Simulation summary

| compound | symmetry | case | theory | result |
|---|---|---|---|---|
| W5RuPt4 | P4/mmm | (101) surface, 10.8 Å film | r2SCAN | mean NN distance 2.649 Å; slab thickness d between the centres of the outermost atoms 10.14 Å; shortest interatomic distance 2.485 Å |
| β1-AlCu3 | Fm-3m | gold-on-aluminum substitution (Au_Al), 1 in 8 | PBEsol | electronic density of states near the Fermi level (within about 0.4 eV) 0.270 states/eV per atom |